Simulation summary

IrSi (Pnma), Mo dissolved, chemical potentials bounded by the elemental phases or spontaneous vacancy formation, competing compounds not considered; DFT-r2SCAN (remark: this method missed its lab check; this route is in doubt); equilibrium activation energy of diffusion by Ir vacancies, from its most stable site (Ir-rich): 4.91 eV; equilibrium activation energy of diffusion by Ir vacancies, from its most stable site (Si-rich): 3.06 eV